DFT results

## adsorbed atomic Ta on Si-terminated TaSi₂(101̄2) precovered with SiCl at 2.6 × 10¹⁴ cm⁻², 1.53 nm² cell
RPBE//rev-vdW-DF2 results
remark: the same calculation in rev-vdW-DF2 missed its lab check on clean surfaces
formation energy referenced to solid Ta: 0.44 eV
weakening of adsorption relative to the clean surface (positive if weaker): -0.30 eV

## a-InGaZnO (In:Ga:Zn = 5:1:6), H atom (of a hydroxyl; nearest O at 0.973 and 2.23 Å; its O has In at 2.17 Å (which has 5 O), Zn at 2.25 Å (5 O), In at 2.37 Å (5 O)) at an O vacancy holding two H (charge +2; as one H on metal and a hydroxyl; the missing O was bonded to 1 In and 2 Zn; nearest metals Zn at 1.9 Å, Zn at 2.0 Å, In at 2.2 Å, Zn at 2.7 Å and Zn at 3.1 Å)
DFT (r2SCAN) results
remark: such values missed their lab check, which had only other elements; a learned potential made the glass
²H QCC (C_Q): 0.277 MHz
quadrupole asymmetry parameter η: 0.06

## amorphous Ga-Zn oxide (Ga:Zn = 1:5), Zn atom (bonded to 4 O; 3.14 Å from the defect) at an O vacancy (charge 0; the missing O was bonded to 4 Zn; nearest metals Zn at 1.6 Å, Zn at 1.7 Å, Zn at 1.7 Å, Zn at 2.0 Å and Zn at 3.1 Å)
DFT (r2SCAN) results
remark: such values missed their lab check; a learned potential made the glass
C_Q(⁶⁷Zn): 22.8 MHz
quadrupole asymmetry parameter η: 0.88

## bare Ni(111), surface Ni atom (bonded to 9 Ni, and to 2 C and Mo of the adsorbate; 0.1 Å above the adsorbate-free surface's top heavy atom) beside reacted Mo(CO)6 (split into C5MoO5 (on Ni) and CO (on Ni)), coverage 1.20 per nm²
PBEsol ΔSCF on r2SCAN+rVV10 geometries results
remark: its lab check passed, but had no case like this; other products may be lower; about the mean of a spin-split line
Ni 2p3/2 binding energy shift relative to the substrate peak: 0.07 eV

## OH-terminated α-Al₂O₃(0001) with 15.3 bridging OH nm⁻², band of the O-H stretch of hydrogen-bonded OH bonded to two Al (one mode per cell) at the reacting site after the step O-SiMe3* + Al2Me6 → O-Al2Me5* + SiMe4 (earlier: SiMe3(NMe2) binds at O-H and loses NMe2 as HNMe2), 1.4 nm² cell
r2SCAN+rVV10 results
remark: such values missed their lab check in r2SCAN+rVV10; the product may have lower forms; rough for a hydrogen-bonded group
0→1 transition wavenumber (Morse oscillator estimate): 3395 1/cm

## the reaction Rh(CH2CHCH2)(CO)2* → Rh(CO)2* + CH2CHCH2* on Al/Rh-terminated RhAl(110) precovered with 7.9 H per nm², 1.01 nm² cell
harmonic transition-state theory on rev-vdW-DF2 results
remark: this method missed its lab check on clean surfaces' barriers; the surface itself rearranges; the layer rearranges into a higher form than its reference, and a lower one may exist; may be too fast, as any rise to the separated fragments isn't counted
log10(k1/s⁻¹), forward step, T = 200 °C: -6.1
log10(k1/s⁻¹), forward step, T = 300 °C: -2.7
log10(k1/s⁻¹), forward step, T = 400 °C: -0.3
log10(reaction probability per collision from the gas) at 300 °C, site blocking by the layer ignored: -2.4

## MgO (Fm3̄m, #225), defect pair of a hydrogen interstitial defect and a scandium dopant on a magnesium site (Hᵢ–Sc_Mg), charge +1, spin 1/2, about C3v symmetry, nucleus: O with 1 H at 1.74 Å and 6 Mg at 2.09 to 2.19 Å, 1.74 Å from the atom with the most spin
hybrid DFT (HSE06) results
remark: this charge is never the stable one
isotropic hyperfine parameter a for ¹⁷O: -108 MHz
anisotropic ¹⁷O hyperfine coupling constant b (A∥ = a + 2b): -27.5 MHz
nuclear quadrupole coupling constant of ¹⁷O: -1.76 MHz
η: 0.00
net spin within the atom's Voronoi cell: 0.166 electrons
Ns↑ − Ns↓ in the atom's PAW sphere: 0.013 electrons

## zinc-blende InP, defect pair of an indium monovacancy and a silicon dopant on an indium site (V_In–Si_In), charge -2, atom: P with 1 Si at 2.23 Å and 2 In at 2.58 Å, 2.2 Å from the defect
DFT (r2SCAN) results
ground-state Bader charge of P: -0.92 e
change in P Bader charge relative to the perfect crystal: -0.10 e

## Ta(110) (clean surface), C atom (in C2H5Al; bonded to 2 H and Al, and to 3 Ta of the surface) of reacted AlMe3 (split into C2H5Al (on Ta), H (on Ta) and CH3 (on Ta)), coverage 0.81 per nm²
PBEsol ΔSCF on r2SCAN+rVV10 geometries results
remark: its lab check passed, but had no case like this; other products may be lower
C 1s core-level binding energy (CLBE, Fermi-level reference, aligned to one measured peak): 283.65 eV

## bare (101̄0)-oriented AlN surface, ordered monolayer of the amine C6H7N (R-NH2 → RNH2*, R = phenyl)
r2SCAN+rVV10 on rev-vdW-DF2 geometries results
remark: not checked against measurements; a small difference, which magnifies errors; at one density or more, protons moved, so the layer isn't quite the equation's product
reaction energy ΔEr per molecule inserted into the monolayer (from 2.59 to 3.24 molecules/nm², negative if downhill): -3.6 eV
reaction energy ΔEr per molecule inserted into the monolayer (from 3.24 to 4.32 molecules/nm², negative if downhill): -2.1 eV

## GaAs (F4̄3m, #216), Be_i at the 90° Ga-core Shockley partial, Burgers vector 1/6⟨112⟩, line along ⟨110⟩, glide plane (111), core structure: glide set, with the double-period reconstruction, one defect per 16.0 Å of line
DFT (r2SCAN) results
dNN(Be) at the dislocation core, q = +2: 2.19 Å
Löwdin Q(Be), core site, charge state +2: 1.43 e
separation between the most favourable binding site and the centre of the dislocation core in charge state +2: 1.3 Å
Voronoi excess volume, before segregation, of its most favourable core site at charge +2: -0.1 %

## a free-standing (010) film of 6 cation layers cut from monoclinic (P21/c) HfO2, with 2 × (O replaced by NH) on each face per 26 Å² cell
r2SCAN+rVV10 results
remark: not checked against measurements
longitudinal surface stress along the 5.09 Å edge of the surface cell (negative if compressive): -2.23 N/m
surface stress in the in-plane direction orthogonal to the 5.09 Å edge of the surface cell (positive values tensile): 1.77 N/m
magnitude of the surface shear stress along the 5.09 Å cell edge: 0.68 N/m

## tungsten-doped GeO₂ in the rutile (P42/mnm) structure (W on 6.25% of Ge sites, 2.2×10²¹ W atoms per cm³), periodic array of neutral dopants, at the undoped r2SCAN lattice, site symmetry mmm, no spin-orbit coupling
DFT (r2SCAN) results
remark: the same calculation in HSE06 missed its lab check; another form is close in energy, and other methods may prefer it; the band is ill-defined, so it's taken as rigid; dopant states pin the Fermi level, so the carrier count is an estimate
EF − E_VBM: 2.915 eV
energy upshift ΔE of the fundamental absorption edge: 0.476 eV

## TiCl₄ adsorbate on gamma-TiAl(110) (Al termination) precovered with H at 8.8 nm⁻², 1.37 nm² cell
RPBE//rev-vdW-DF2 results
remark: the same calculation in rev-vdW-DF2 missed its lab check on clean surfaces
energy of adsorption (negative = exothermic): -1.42 eV
weakening of adsorption relative to the clean surface (positive if weaker): -0.15 eV

## vacancy on the Ga site near the interface of HfO₂ and GaAs (110), 1.1 Å into the GaAs from interface 2, the lower (110) face of GaAs against HfO2, at a site bonded to 3 As + 1 O
TASK results
remark: one site in one model; the defect moves or rebonds away from this site; the same calculation in HSE06 missed its lab check
effective correlation energy U (negative for negative-U behavior), charge state 0: 0.39 eV

## β-Si₃N₄(0001) with NH₂ and NH coverages of 6.0 and 6.0 nm⁻², band of the symmetric N-H stretch of weakly hydrogen-bonded NH2 bonded to Si (3 modes per cell) at the reacting site before the step N-H* + SiPh(OMe)3 → N-SiPh(OMe)2* + MeOH, 1.5 nm² cell
rev-vdW-DF2 results
remark: not checked against measurements
per-cell infrared absorption intensity for light polarized normal to the surface: 0.0 km/mol